| crystal | system | theory | remark | result |
|---|---|---|---|---|
| clean (100) surface of TiN | reaction [C7H8N]* + MoCl5 → Cl* + [C7H8N]MoCl4 at a full inhibitor layer of p-toluidine (bound by toluidine → C7H8N* + ½ H2; 5.6 per nm²), 10 Pa gas pressure, 1.78 nm² cell | transition-state theory on rev-vdW-DF2//r2SCAN+rVV10 | not checked against measurements; from a constrained structure, not a true saddle; the adsorbed precursor is ionized, so this holds only at about one per cell; the final products' energy is unknown; with estimated vibrations | log10 of the site-normalized net reaction rate in s⁻¹ at 250 °C, with competing channels neglected -70.5; log10 of the site-normalized net reaction rate in s⁻¹ at 400 °C, with competing channels neglected -55.3; log10 of the site-normalized net reaction rate in s⁻¹ at 550 °C, with competing channels neglected -45.6 |
| aminated (001) facet of monoclinic HfO2 with bridge sites occupied by NH2 at 3.8 groups/nm² and OH at 3.8 groups/nm² | reaction O-H* + HfCl4 → O-HfCl3* + HCl at a full inhibitor layer of butanethiol (bound by BuSH + NH2* → C4H9S* + NH3; 3.8 per nm²), less one molecule per cell,, 10 Pa gas pressure, 1.06 nm² cell | transition-state theory on HSE06-D3(BJ)//r2SCAN+rVV10 | not checked against measurements; no saddle was found; the products lie above the transition state; the slab has a lower form; with estimated vibrations | log10 of the site-normalized net reaction rate in s⁻¹ at 150 °C, with competing channels neglected -6.3; log10 of the site-normalized net reaction rate in s⁻¹ at 250 °C, with competing channels neglected -1.9; log10 of the site-normalized net reaction rate in s⁻¹ at 350 °C, with competing channels neglected 1.1 |